First-principles data

crystal & case & method & remark & result \\
\hline
clean W(110) & reaction Hf(NO3)4 → HfN4O12* (with its ring open) at a full inhibitor layer of butanethiol (bound by BuSH → C4H9S* + ½ H2; 6.1 per nm²), less one molecule per cell,, 1.48 nm² of surface per supercell & r2SCAN+rVV10 & not checked against measurements; other bonds change too; the inhibitors move aside, over an unknown barrier; the reference layer relaxed to a lower form & reaction energy (from the separated reactants to the adsorbed products) -11.17 eV \\
amorphous SiO2 with 4.1 OH per nm² & reaction [C6H5O]* + MoCl5 → Cl* + [C6H5O]MoCl4 at a full inhibitor layer of phenol (bound by phenol + OH* → C6H5O* + H2O; 4.1 per nm²), 1.45 nm² cell, gas at 10 Pa & transition-state theory on r2SCAN+rVV10 & not checked against measurements; one patch of a glass that a learned potential made; the slab has a lower form; with estimated vibrations & log10 of the net rate per site in s⁻¹, ignoring competing reactions (250 °C) -20.3; log10 of the net rate per site in s⁻¹, ignoring competing reactions (400 °C) -15.9; log10 of the net rate per site in s⁻¹, ignoring competing reactions (550 °C) -13.1 \\
amorphous TiO2 with 4.1 OH per nm² & reaction Ru(acac)2(CO)2 → Ru(acac)(CO)2* + acac* (Ru(acac)2(CO)2 = bis(acetylacetonato)dicarbonylruthenium), 1.46 nm² cell & optB88-vdW//r2SCAN+rVV10 & r2SCAN+rVV10 missed its lab check on barriers; a lower, reacted state exists; one patch of a glass that a learned potential made; the saddle may be that of another motion & activation barrier (from the adsorbed state) 0.62 eV \\
distorted cubic TaN(100), bare & reaction SiMe3(NMe2) → SiMe3* + NMe2* (SiMe3(NMe2) = (dimethylamino)trimethylsilane), cell footprint 1.54 nm², gas pressure set to 10 Pa & transition-state theory on optB88-vdW//r2SCAN+rVV10 & r2SCAN+rVV10 missed its lab check on sticking probabilities; a structure isn't fully relaxed; its electronic state is in doubt; the ideal slab's distortion is peculiar to this cell; the saddle may be that of another motion & log10 of the rate constant of the reaction from the adsorbed state in s⁻¹ (250 °C) 8.4 \\
native Mo oxide modelled as amorphous MoO$_{3}$ at an OH density of 4.1 nm⁻², after the reaction O-H* + MoO$_{2}$Br$_{2}$ → O-MoO$_{2}$Br* + HBr & reaction MoO2Br* + H2 → MoHO2* + HBr, 1.46 nm² of surface per supercell & r2SCAN+rVV10 & one patch of a glass that a learned potential made; the precursor's own reaction is doubtful & Bader charge of the reacting Mo atom at the transition state 2.56 e; Bader charge of the reacting Br atom at the transition state -0.28 e \\
bare Co(0001) & reaction C4H10O3P* → C4H10O2P* + O* at a full inhibitor layer of butylphosphonic acid (bound by BuPO3H2 → PC4H10O3* + ½ H2; 5.4 per nm²), 1.47 nm² cell & r2SCAN+rVV10 & this method missed its lab check on layers' densities and losses; the products may lie far above their lowest places & reaction energy (to the adsorbed products) 1.33 eV \\
TiN (100), bare & reaction RuCpEt(CO)2 → Ru(C5H5)Et(CO)* + CO* (RuCpEt(CO)2 = dicarbonyl(cyclopentadienyl)(ethyl)ruthenium) at a full inhibitor layer of butanethiol (bound by BuSH → C4H9S* + ½ H2; 5.6 per nm²), cell footprint 1.78 nm², gas pressure set to 10 Pa & transition-state theory on r2SCAN+rVV10 & not checked against measurements; a structure isn't fully relaxed; from a constrained structure, not a true saddle; its electronic state is in doubt; other bonds change too; the final products' energy is unknown; the reference layer relaxed to a lower form; with estimated vibrations & log10 of the net rate per site in s⁻¹, ignoring competing reactions (150 °C) -62.5; log10 of the net rate per site in s⁻¹, ignoring competing reactions (250 °C) -51.0; log10 of the net rate per site in s⁻¹, ignoring competing reactions (350 °C) -43.1 \\
a-HfO$_{2}$ with a surface OH coverage of 6.7 per nm² & reaction [C2H5O]* + Hf(MeCp)2Me(OMe) → Me* + [C2H5O]Hf(MeCp)2(OMe) (Hf(MeCp)2Me(OMe) = methoxo(methyl)bis(methylcyclopentadienyl)hafnium) at a full inhibitor layer of ethanol (bound by EtOH + OH* → C2H5O* + H2O; 5.9 per nm²), cell footprint 1.19 nm², gas pressure set to 10 Pa & transition-state theory on HSE06-D3(BJ)//r2SCAN+rVV10 & not checked against measurements; a higher saddle may lie on the way; one patch of a glass that a learned potential made; with estimated vibrations & log10 of the rate constant of the reaction from the adsorbed state in s⁻¹ (250 °C) -24.6 \\
bare Ru(0001) & reaction Ru(tmm)(CO)3 → Ru(tmm)(CO)2* + CO* (Ru(tmm)(CO)3 = tricarbonyl(trimethylenemethane)ruthenium) at a full inhibitor layer of phenol (bound by phenol → C6H5O* + ½ H2; 2.5 per nm²), 1.57 nm² cell & r2SCAN+rVV10 & not checked against measurements; the inhibitors move aside, over an unknown barrier; the top may be a constrained point on the way into the layer & transition-state energy (relative to the separated reactants) 0.83 eV; shift of the transition-state energy by the inhibitor (inhibited less uninhibited surface, each at its best site) 4.76 eV \\
clean Cu(111) & reaction [C6H6N]* + Si(NCO)4 → NCO* + [C6H6N]Si(NCO)3 at a full inhibitor layer of aniline (bound by aniline → C6H6N* + ½ H2; 5.4 per nm²), 1.48 nm² of surface per supercell & r2SCAN+rVV10 & a surface atom is drawn up, over an unknown barrier; an unconfirmed saddle & Bader charge of the reacting Cu atom at the transition state 0.68 e; Bader charge of the reacting Si atom at the transition state 3.29 e \\
amorphous Si3N4 with 4.3 NH2 and 4.3 NH per nm² & reaction N-H* + Si(NCO)4 → N-Si(NCO)3* + HNCO, 1.16 nm² cell, gas at 10 Pa & transition-state theory on ωB97M-V//r2SCAN+rVV10 & not checked against measurements; its edge-sharing tetrahedra may be unusually reactive; one patch of a glass that a learned potential made; the slab has a lower form & Arrhenius activation energy of desorption of the gaseous product (250 °C) 0.47 eV; log10 of the rate constant of desorption of the gaseous product in s⁻¹ (250 °C) 11.8 \\
amorphous Al$_{2}$O$_{3}$ with 7.2 OH nm⁻² after the reaction O-H* + MoO$_{2}$Br$_{2}$ → O-MoO$_{2}$Br* + HBr & reaction MoO2Br* + H2 → MoHO2* + HBr, cell footprint 1.11 nm², gas pressure set to 10 Pa & transition-state theory on rev-vdW-DF2//r2SCAN+rVV10 & not checked against measurements; one patch of a glass that a learned potential made; the slab has a lower form & log10 of the net rate per site in s⁻¹, ignoring competing reactions (150 °C) -16.0; log10 of the net rate per site in s⁻¹, ignoring competing reactions (250 °C) -12.5; log10 of the net rate per site in s⁻¹, ignoring competing reactions (350 °C) -10.1; log10 of the net rate per site in s⁻¹, ignoring competing reactions (450 °C) -8.3 \\
Si(100)-(2×1), with one H on each dimer atom, carrying the product of Si-H* + Ru(EtCp)(dmpd) → Si-Ru(EtCp)* + Hdmpd & H2 adsorbed, cell footprint 1.18 nm², gas pressure set to 10 Pa & transition-state theory on HSE06-D3(BJ)//r2SCAN+rVV10 & not checked against measurements; the reference surface relaxed to a lower form & log10 of the equilibrium fractional coverage by the intact molecule, ignoring reactions (250 °C) -4.6 \\
a-InGaZnO$_{4}$ with a surface OH coverage of 6.9 per nm² & reaction O-[C3H9Si]* + HfCl4 → O-HfCl3* + [C3H9Si]Cl at a full inhibitor layer of (dimethylamino)trimethylsilane (bound by SiMe3(NMe2) + H* → SiC3H9* + C2H7N; 3.4 per nm²), less one molecule per cell,, cell footprint 1.16 nm², gas pressure set to 10 Pa & transition-state theory on optB88-vdW//r2SCAN+rVV10 & not checked against measurements; one patch of a glass that a learned potential made; the slab has a lower form; with estimated vibrations & log10 of the rate constant of the reaction from the adsorbed state in s⁻¹ (250 °C) 0.4 \\
bare Mo(110) & reaction [C6H5N]H* + AlCl3 → [C6H5N]AlCl2* + HCl at a full inhibitor layer of aniline (bound by aniline → C6H6N* + ½ H2; 2.6 per nm²), 1.54 nm² cell, gas at 10 Pa & transition-state theory on rev-vdW-DF2//r2SCAN+rVV10 & not checked against measurements; from a constrained structure, not a true saddle; the products lie above the transition state; with estimated vibrations & log10 of the net rate per site in s⁻¹, ignoring competing reactions (150 °C) -11.1; log10 of the net rate per site in s⁻¹, ignoring competing reactions (250 °C) -6.2; log10 of the net rate per site in s⁻¹, ignoring competing reactions (350 °C) -3.4 \\
hydroxylated monoclinic ZrO$_{2}$ (-111) surface with a bridging OH density of 4.5 nm⁻² & reaction [C6H5N]H* + Zr(NMe2)4 → [C6H5N]Zr(NMe2)3* + HNMe2 (Zr(NMe2)4 = tetrakis(dimethylamido)zirconium) at a full inhibitor layer of aniline (bound by aniline + OH* → C6H6N* + H2O; 2.3 per nm²), less one molecule per cell,, cell footprint 1.33 nm², gas pressure set to 10 Pa & transition-state theory on HSE06-D3(BJ)//r2SCAN+rVV10 & not checked against measurements; with estimated vibrations & log10 of the rate constant of the reaction from the adsorbed state in s⁻¹ (250 °C) 1.2 \\